First-principles data

Task: estimate the r²SCAN+rVV10 result for YCoBr [#164].
Answer: energy of formation -1.1 eV per atom

Task: estimate the r²SCAN+rVV10 result for NaCl-type CsBr.
Answer: energy of formation -2.0 eV per atom
Experimentally, CsBr (Pm-3m) has a formation enthalpy of -395 kJ/mol (298 K).